crystal & space group & system & method & remark & result \\
\hline
tetragonal Cs2AlH4F & P4/mmm, No. 123 & - & PBEsol & - & θD from the mean sound velocity 255.6 K; hole effective mass (harmonic mean over directions) 0.841 m_0 \\
trigonal In2Se & P-3m1, No. 164 & (10-10) face, 10.5 Å thick layer & rMS-RPBEl & doubtful: it includes the strain energy of another functional's geometry & surface energy per unit area 0.15 J/m^2 \\